Calculated properties

formula & space group & system & method & remark & result \\
\hline
rhombohedral Cs$_{6}$OCl$_{4}$ & R$\bar{3}$c & -0.8% uniaxial strain parallel to [11$\bar{2}$0] & DFT-PBEsol & - & E(ε) − E(0) 0.128 meV/atom; uniaxial normal stress (compression negative) -0.139 GPa \\
monoclinic Te$_{11}$Se & C2 & -2% isotropic strain within the (001) plane & DFT-PBEsol & doubtful & E(ε) − E(0) 4.342 meV/atom \\
tetragonal Ag$_{2}$BaSe$_{2}$ & I4/mmm & -1% isotropic strain within the (001) plane & DFT-PBE & - & E(ε) − E(0) 1.472 meV/atom; average in-plane stress (tensile positive) -0.836 GPa \\
cubic Al$_{4}$RhCo$_{3}$ & Im$\bar{3}$m & -2.25% equibiaxial strain in (110), other strain components zero & PET-OMAD-S (machine-learned potential) & - & E(ε) − E(0) 17.83 meV/atom; average in-plane stress (tensile positive) -11.47 GPa \\
trigonal ordered Al$_{0.5}$Ga$_{1.5}$NP & P3m1 & +2.4% isotropic strain within the (0001) plane & WC & doubtful: it includes the strain energy of another functional's geometry & E(ε) − E(0) -3.208 meV/atom \\
monoclinic Al$_{5}$ZrC$_{6}$ & C2/m & sheared by +4.5% between the [010] and [001] axes & SevenNet-l3i5 (machine-learned potential) & - & E(ε) − E(0) 5.062 meV/atom; shear component of the stress tensor 3.357 GPa \\
tetragonal In$_{2}$Sc$_{5}$N$_{7}$ & I4/mmm & +1.5% uniaxial strain parallel to [001] & PET-OMat-S (machine-learned potential) & - & E(ε) − E(0) 1.828 meV/atom; uniaxial normal stress (compression negative) 3.253 GPa \\
rhombohedral ordered Al$_{1.5}$Ga$_{0.5}$O$_{3}$ & R3 & -1% isotropic strain within the (0001) plane & DFT-PBEsol & - & E(ε) − E(0) 3.240 meV/atom; average in-plane stress (tensile positive) -5.577 GPa \\
Sn7Si & P3m1 & +1.5% biaxial strain in the (0001) plane & GFN1-xTB (tight binding) & - & E(ε) − E(0) 5.351 meV/atom; average in-plane stress (tensile positive) 1.732 GPa \\
trigonal In$_{2}$Zn$_{3}$S$_{6}$ & P3m1 & +2.4% isotropic strain within the (0001) plane & PBE+D3(BJ) & - & E(ε) − E(0) 8.301 meV/atom; average in-plane stress (tensile positive) 2.470 GPa \\
ZrO2 & Pca21 & +3% uniaxial strain along [010] & PET-MAD-S 1.6 (machine-learned potential) & - & E(ε) − E(0) 10.36 meV/atom; uniaxial normal stress (compression negative) 9.784 GPa \\
tetragonal ordered SnS$_{0.2}$Te$_{0.8}$ & I4/mmm & -0.75% uniaxial strain parallel to [001] & DFT-PBE & - & E(ε) − E(0) 0.611 meV/atom; uniaxial normal stress (compression negative) -0.834 GPa \\
W2Mo2S5Se3 & P3m1 & +2.4% biaxial strain in the (0001) plane & r2SCAN+D3(BJ) & - & E(ε) − E(0) 17.75 meV/atom; average in-plane stress (tensile positive) 6.006 GPa \\
In2GaAlN4 & Cm & +1% biaxial strain in the (001) plane & SevenNet-l3i5 (machine-learned potential) & - & E(ε) − E(0) 2.050 meV/atom; average in-plane stress (tensile positive) 2.419 GPa \\
monoclinic Al$_{5}$GaP$_{6}$ & Cm & -0.8% uniaxial strain parallel to [010] & SevenNet-0 (machine-learned potential) & - & E(ε) − E(0) 0.377 meV/atom; uniaxial normal stress (compression negative) -0.700 GPa \\
B2 CoFe & Pm-3m & -2% biaxial strain in the (001) plane & MACE-MPA-0 (machine-learned potential) & - & E(ε) − E(0) 8.503 meV/atom; average in-plane stress (tensile positive) -5.637 GPa \\
orthorhombic ordered Ca$_{3}$Si$_{0.5}$Ge$_{0.5}$O & Imm2 & ε = +2.4% along [100], all other strain components zero & MACE-MPA-0 (machine-learned potential) & - & E(ε) − E(0) 4.211 meV/atom; uniaxial normal stress (compression negative) 2.573 GPa \\
tetragonal HfTi$_{2}$CN$_{2}$ & I4/mmm & -4.5% uniaxial strain parallel to [001] & MACE-MPA-0 (machine-learned potential) & - & E(ε) − E(0) 41.56 meV/atom; uniaxial normal stress (compression negative) -29.79 GPa \\
Zr3GeO8 & Immm & -2% uniaxial strain along [010] & rigid-ion Morse (force field) & - & E(ε) − E(0) 7.868 meV/atom; uniaxial normal stress (compression negative) -10.78 GPa \\
CuPt-ordered In$_{0.5}$Ga$_{0.5}$As & - & +2% isotropic strain within the (0001) plane & PBE+D3(BJ) & - & E(ε) − E(0) 7.417 meV/atom; average in-plane stress (tensile positive) 2.332 GPa \\
orthorhombic HfNbTi2O8 & No. 35 & shear strain of +1.5% between the [100] and [001] directions & SevenNet-0 (machine-learned potential) & - & E(ε) − E(0) 0.707 meV/atom; shear component of the stress tensor 1.300 GPa \\
Mo$_{3}$Se$_{5}$S & - & 2D sheet, in-plane strain: -0.75%, biaxial & Stillinger-Weber (force field) & - & E(ε) − E(0) 1.474 meV/atom; average in-plane stress σ$_{2D}$ (+ tensile, − compressive) -1.031 N/m \\
rutile TiO$_{2}$ & - & -1% uniaxial strain parallel to [100] & PET-OMat-S (machine-learned potential) & - & E(ε) − E(0) 0.498 meV/atom; uniaxial normal stress (compression negative) -1.475 GPa \\
cubic ordered Ta$_{3}$Sn$_{0.5}$Ge$_{0.5}$ & Pm$\bar{3}$ & +1.5% equibiaxial strain in (001), other strain components zero & PET-OMat-S (machine-learned potential) & - & E(ε) − E(0) 9.877 meV/atom; average in-plane stress (tensile positive) 5.644 GPa \\
rhombohedral AlBiScLaO$_{6}$ & R3 & sheared by +5.4% between the [11$\bar{2}$0] and [1$\bar{1}$00] axes & PET-OMAD-S (machine-learned potential) & - & E(ε) − E(0) 7.574 meV/atom; shear component of the stress tensor 3.351 GPa \\
tetragonal PbZnO$_{2}$ & P4mm & +1.6% uniaxial strain parallel to [110] & rev-vdW-DF2 & - & E(ε) − E(0) 2.163 meV/atom; uniaxial normal stress (compression negative) 2.683 GPa \\
4H-SiC & - & +1% isotropic strain within the (0001) plane & PET-OMAD-S (machine-learned potential) & - & E(ε) − E(0) 3.637 meV/atom; average in-plane stress (tensile positive) 5.524 GPa \\
chalcopyrite InLiTe$_{2}$ & - & +4.5% isotropic strain within the (001) plane & SevenNet-l3i5 (machine-learned potential) & - & E(ε) − E(0) 11.10 meV/atom; average in-plane stress (tensile positive) 1.117 GPa \\
WMo2N3 & P-6m2 & -1% uniaxial strain along [0001] & SevenNet-l3i5 (machine-learned potential) & - & E(ε) − E(0) 1.504 meV/atom; uniaxial normal stress (compression negative) -4.649 GPa \\
GeSi2N4 & P21/m & -2% biaxial strain in the (001) plane & GFN1-xTB (tight binding) & - & E(ε) − E(0) 9.115 meV/atom; average in-plane stress (tensile positive) -6.293 GPa \\
tetragonal ZnCaO$_{2}$ & P$\bar{4}$m2 & +1.5% equibiaxial strain in (001), other strain components zero & MACE-MPA-0+D3(BJ) (machine-learned potential) & - & E(ε) − E(0) 6.192 meV/atom; average in-plane stress (tensile positive) 4.914 GPa \\
tetragonal Sr$_{4}$As$_{2}$O & I4/mmm & ε = +3% along [110], all other strain components zero & revPBE & - & E(ε) − E(0) 6.585 meV/atom; uniaxial normal stress (compression negative) 2.360 GPa \\